First-principles data

compound  symmetry  case  method  result
tetragonal La4SnTe3  I4/mmm  -  r²SCAN  ħω_p (r²SCAN) 3.51 eV; r2SCAN resistivity of a square wire of width 8 nm at room temperature 48.7 μΩ cm; electrical resistivity due to phonon scattering at 77 K, calculated with Ziman's formula and the r2SCAN functional 5.66 μΩ cm; electron mean free time in the Drude model at room temperature 14.0 fs; temperature coefficient of the phonon-limited resistivity at room temperature in r2SCAN 0.346 % per K; resistivity anisotropy ρ_max/ρ_min (r2SCAN) 1.09
hexagonal As2PdPr2  P63/mmc  -  r²SCAN  ħω_p (r²SCAN) 1.83 eV; r2SCAN resistivity of a square wire of width 8 nm at room temperature 119.1 μΩ cm; phonon-limited electrical resistivity at 77 K from the Ziman formula 18.57 μΩ cm; Drude relaxation time at room temperature (r2SCAN) 15.0 fs; temperature coefficient of the phonon-limited resistivity at room temperature in r2SCAN 0.350 % per K; resistivity anisotropy ρ_max/ρ_min (r2SCAN) 4.23
monoclinic C6Hf5Nb  C2/m  -  r²SCAN  ħω_p (r²SCAN) 4.60 eV; r2SCAN resistivity of a square wire of width 8 nm at room temperature 39.5 μΩ cm; electrical resistivity due to phonon scattering at 77 K, calculated with Ziman's formula and the r2SCAN functional 1.47 μΩ cm; electron mean free time in the Drude model at room temperature 14.1 fs; temperature coefficient of the phonon-limited resistivity at room temperature in r2SCAN 0.482 % per K; resistivity anisotropy ρ_max/ρ_min (r2SCAN) 1.09
rhombohedral LaSe4Y3  R-3m  -  r²SCAN  ħω_p (r²SCAN) 5.47 eV; r2SCAN resistivity of a square wire of width 8 nm at room temperature 48.8 μΩ cm; phonon-limited electrical resistivity at 77 K from the Ziman formula 7.24 μΩ cm; Drude relaxation time at room temperature (r2SCAN) 4.6 fs; temperature coefficient of the phonon-limited resistivity at room temperature in r2SCAN 0.345 % per K; resistivity anisotropy ρ_max/ρ_min (r2SCAN) 1.11
tetragonal BSiTa4  P4/mcc  -  the bands' velocities (r²SCAN, with PBEsol's spin-orbit correction)  ħω_p (r²SCAN) 3.50 eV
monoclinic NiSiZr2  P21/m  -  r²SCAN  ħω_p (r²SCAN) 3.31 eV; r2SCAN resistivity of a square wire of width 8 nm at room temperature 51.2 μΩ cm; electrical resistivity due to phonon scattering at 77 K, calculated with Ziman's formula and the r2SCAN functional 8.73 μΩ cm; electron mean free time in the Drude model at room temperature 7.58 fs; temperature coefficient of the phonon-limited resistivity at room temperature in r2SCAN 0.367 % per K; resistivity anisotropy ρ_max/ρ_min (r2SCAN) 2.04
tetragonal BiOSc2  P4/nmm  -  r²SCAN  ħω_p (r²SCAN) 3.25 eV; r2SCAN resistivity of a square wire of width 8 nm at room temperature 43.1 μΩ cm; phonon-limited electrical resistivity at 77 K from the Ziman formula 5.63 μΩ cm; Drude relaxation time at room temperature (r2SCAN) 11.0 fs; temperature coefficient of the phonon-limited resistivity at room temperature in r2SCAN 0.384 % per K; resistivity anisotropy ρ_max/ρ_min (r2SCAN) 18.04
tetragonal Mo4Ta3Ti2  I4/mmm  spin-orbit: if heavy  the bands' velocities (r²SCAN, with PBEsol's spin-orbit correction)  ħω_p (r²SCAN) 5.92 eV
cubic HfLaPd6  Fm-3m  spin-orbit: if heavy  the bands' velocities (r²SCAN, with PBEsol's spin-orbit correction)  ħω_p (r²SCAN) 3.86 eV
ErNi2Si2  I4/mmm  -  r²SCAN  ħω_p (r²SCAN) 5.16 eV; r2SCAN resistivity of a square wire of width 8 nm at room temperature 19.1 μΩ cm; electrical resistivity due to phonon scattering at 77 K, calculated with Ziman's formula and the r2SCAN functional 2.36 μΩ cm; Drude relaxation time at room temperature (r2SCAN) 11.0 fs; temperature coefficient of the phonon-limited resistivity at room temperature in r2SCAN 0.379 % per K; maximum-to-minimum directional resistivity ratio 1.77
Ta5Re3  Im-3m  spin-orbit: if heavy  the bands' velocities (r²SCAN, with PBEsol's spin-orbit correction)  ħω_p (r²SCAN) 5.24 eV
Y2Rh3Sn5  Cmc21  -  r²SCAN  ħω_p (r²SCAN) 3.21 eV; r2SCAN resistivity of a square wire of width 8 nm at room temperature 24.1 μΩ cm; electrical resistivity due to phonon scattering at 77 K, calculated with Ziman's formula and the r2SCAN functional 7.88 μΩ cm; Drude relaxation time at room temperature (r2SCAN) 11.4 fs; temperature coefficient of the phonon-limited resistivity at room temperature in r2SCAN 0.350 % per K; maximum-to-minimum directional resistivity ratio 9.91
V2SiC  P63/mmc  -  r²SCAN  ħω_p (r²SCAN) 3.47 eV; r2SCAN resistivity of a square wire of width 8 nm at room temperature 41.7 μΩ cm; electrical resistivity due to phonon scattering at 77 K, calculated with Ziman's formula and the r2SCAN functional 1.51 μΩ cm; Drude relaxation time at room temperature (r2SCAN) 18.3 fs; temperature coefficient of resistivity (TCR) due to electron-phonon scattering at room temperature 0.466 % per K; resistivity anisotropy ρ_max/ρ_min (r2SCAN) 1.10
Tb3RhGe3  C2/m  -  r²SCAN  ħω_p (r²SCAN) 2.22 eV; r2SCAN resistivity of a square wire of width 8 nm at room temperature 134.0 μΩ cm; electrical resistivity due to phonon scattering at 77 K, calculated with Ziman's formula and the r2SCAN functional 17.45 μΩ cm; Drude relaxation time at room temperature (r2SCAN) 10.1 fs; temperature coefficient of the phonon-limited resistivity at room temperature in r2SCAN 0.353 % per K; resistivity anisotropy ρ_max/ρ_min (r2SCAN) 1.48
hexagonal Bi3Ga3Zr10  P-62m  -  the bands' velocities (r²SCAN, with PBEsol's spin-orbit correction)  ħω_p (r²SCAN) 2.40 eV
hexagonal GeN3Ti4  P63/mmc  -  r²SCAN  ħω_p (r²SCAN) 4.34 eV; r2SCAN resistivity of a square wire of width 8 nm at room temperature 42.0 μΩ cm; phonon-limited electrical resistivity at 77 K from the Ziman formula 2.68 μΩ cm; Drude relaxation time at room temperature (r2SCAN) 8.0 fs; temperature coefficient of the phonon-limited resistivity at room temperature in r2SCAN 0.437 % per K; resistivity anisotropy ρ_max/ρ_min (r2SCAN) 1.26
C15 LaMg2  -  -  r²SCAN  ħω_p (r²SCAN) 3.42 eV; r2SCAN resistivity of a square wire of width 8 nm at room temperature 75.4 μΩ cm; electrical resistivity due to phonon scattering at 77 K, calculated with Ziman's formula and the r2SCAN functional 11.48 μΩ cm; Drude relaxation time at room temperature (r2SCAN) 7.7 fs; temperature coefficient of the phonon-limited resistivity at room temperature in r2SCAN 0.345 % per K; resistivity anisotropy ρ_max/ρ_min (r2SCAN) 1.00
orthorhombic Ge4Lu5  Cmce  -  r²SCAN  ħω_p (r²SCAN) 2.68 eV; r2SCAN resistivity of a square wire of width 8 nm at room temperature 65.5 μΩ cm; electrical resistivity due to phonon scattering at 77 K, calculated with Ziman's formula and the r2SCAN functional 11.95 μΩ cm; Drude relaxation time at room temperature (r2SCAN) 10.5 fs; temperature coefficient of the phonon-limited resistivity at room temperature in r2SCAN 0.351 % per K; maximum-to-minimum directional resistivity ratio 4.60
Sc4Ir7Ge6  Im-3m  -  r²SCAN  ħω_p (r²SCAN) 2.60 eV; r2SCAN resistivity of a square wire of width 8 nm at room temperature 76.5 μΩ cm; electrical resistivity due to phonon scattering at 77 K, calculated with Ziman's formula and the r2SCAN functional 8.24 μΩ cm; Drude relaxation time at room temperature (r2SCAN) 13.2 fs; temperature coefficient of the phonon-limited resistivity at room temperature in r2SCAN 0.364 % per K; resistivity anisotropy ρ_max/ρ_min (r2SCAN) 1.00
orthorhombic Ag5Mg6Tl  Cmmm  -  the bands' velocities (r²SCAN, with PBEsol's spin-orbit correction)  ħω_p (r²SCAN) 6.50 eV
tetragonal Pr2Sb4Zn  P-4m2  -  r²SCAN  ħω_p (r²SCAN) 4.63 eV; r2SCAN resistivity of a square wire of width 8 nm at room temperature 45.2 μΩ cm; electrical resistivity due to phonon scattering at 77 K, calculated with Ziman's formula and the r2SCAN functional 6.92 μΩ cm; electron mean free time in the Drude model at room temperature 6.8 fs; temperature coefficient of the phonon-limited resistivity at room temperature in r2SCAN 0.345 % per K; resistivity anisotropy ρ_max/ρ_min (r2SCAN) 6.22
monoclinic NbPd2Te3  P21/m  -  r²SCAN  ħω_p (r²SCAN) 2.20 eV; r2SCAN resistivity of a square wire of width 8 nm at room temperature 75.6 μΩ cm; electrical resistivity due to phonon scattering at 77 K, calculated with Ziman's formula and the r2SCAN functional 27.68 μΩ cm; electron mean free time in the Drude model at room temperature 7.64 fs; temperature coefficient of the phonon-limited resistivity at room temperature in r2SCAN 0.345 % per K; resistivity anisotropy ρ_max/ρ_min (r2SCAN) 12.00
tetragonal TaW7  P4/mmm  -  the bands' velocities (r²SCAN, with PBEsol's spin-orbit correction)  ħω_p (r²SCAN) 5.82 eV
orthorhombic Au3Na2Sn5  Cmc21  -  r²SCAN  ħω_p (r²SCAN) 2.91 eV; r2SCAN resistivity of a square wire of width 8 nm at room temperature 55.5 μΩ cm; electrical resistivity due to phonon scattering at 77 K, calculated with Ziman's formula and the r2SCAN functional 11.39 μΩ cm; Drude relaxation time at room temperature (r2SCAN) 11.2 fs; temperature coefficient of the phonon-limited resistivity at room temperature in r2SCAN 0.341 % per K; maximum-to-minimum directional resistivity ratio 2.94